Calculated properties

## KBiF6 [P-31c]
r2SCAN results
total magnetic moment per atom: 0.00 μB/atom

## U3BC3 [Cmcm]
r2SCAN results
heat of formation: -0.35 eV/atom

## Ar4CsKTe [P-6m2]
r2SCAN results
total magnetic moment per atom: 0.00 μB/atom

## Co3O5 [C2/c]
r²SCAN+U results
remark: the magnetic order is undecided
total magnetic moment per atom: 0.12 μB/atom

## La2Li5N4Ni2 [I4/mmm]
r2SCAN results
volume: 15.0 Å³ per atom

## CaCoGe2 [Cmcm]
r2SCAN results
heat of formation: -0.41 eV/atom

## cubic rubidium sulfide
PBE results
calculated E_g (direct): 2.30 eV

## MoBeB2 [R-3m]
PBE results
ρ: 6.21 g/cm3
energy relative to competing phases: 288 meV/atom
atomisation energy per atom: 5.69 eV/atom
total density of states (TDOS) at E_F: 0.32 per eV per atom

## Nb2PbS3 [P-6m2]
PBE results
heat of formation: -0.96 eV/atom

## thallium nitrite (TlNO2) [Cmc21]
r2SCAN results
ρ: 5.90 g/cm3
atomisation energy per atom: 3.57 eV/atom
expt.: TlNO2 (Pm-3m): density 5.7 g/cm³ (298 K)

## Al3Fe7V2 [I4/mmm]
PBE results
heat of formation: -0.33 eV/atom

## Cs5Nb2S4Br9 [Immm]
PBE results
total magnetic moment per atom: 0.00 μB/atom

## B14Se5 [Cm]
HSE06 results
calculated E_g (direct): 3.11 eV

## CaYScO4 [P4122]
r²SCAN+U results
heat of formation: -3.73 eV/atom

## Br4CrTl2 [Cmce]
r²SCAN+rVV10 results
heat of formation: -0.95 eV/atom

## MnO11P4 [P-1]
r²SCAN+U results
ρ: 2.82 g/cm3
energy relative to competing phases: 5 meV/atom